Computed values

r2SCAN+rVV10//rev-vdW-DF2 predicts that *MoCl4 → *MoCl3 + *Cl on Mo(110) predosed with oxygen to 6.2 atoms nm⁻² (surface cell area 1.12 nm²) (remark: the same calculation in rev-vdW-DF2 missed its lab check on clean surfaces' barriers; the layer rearranges into a higher form than its reference, and a lower one may exist; it may split as it lands) has an activation barrier relative to the adsorbed reactant of 0.41 eV.
r2SCAN+rVV10//rev-vdW-DF2 predicts that the reaction Rh(cod)(Cp)* → Rh(cod)* + (Cp)* on Rh(111) precovered with 5.1 O per nm² (1.57 nm² cell, cod: 1,5-cyclooctadiene) (remark: the same calculation in rev-vdW-DF2 missed its lab check on clean surfaces' barriers; the saddle is mainly another motion than the bond's breaking; the slab's lower magnetic state isn't used) has an activation barrier relative to the adsorbed reactant of 0.52 eV.
rev-vdW-DF2 predicts that dissociation of adsorbed cyclo[CH(CH2CH3)CH2CH2CH2CH2] into cyclo[C(CH2CH3)CH2CH2CH2CH2]* and H* on Ru(10-15) (remark: this method missed its lab check) has an activation barrier relative to the adsorbed reactant of 0.42 eV and a transition-state energy referenced to the vapor-phase reactant of -0.64 eV.
r2SCAN+rVV10//rev-vdW-DF2 gives the reaction Ir(CO)4* → Ir(CO)3* + CO* on Ir(111) (remark: the same calculation in rev-vdW-DF2 missed its lab check; a ligand is bound by another atom than usual) an activation barrier relative to the adsorbed reactant of 0.10 eV.